compound, symmetry, case, theory, remark, volume difference from the pure host crystal per tin atom [Å3]
C, "Fd3̄m, cubic", "ordered alloy formed by replacing 1 out of every 16 C atoms with Sn, neutral C15Sn cell of symmetry F-43m", r2SCAN, good to about 1 Å³, 20.9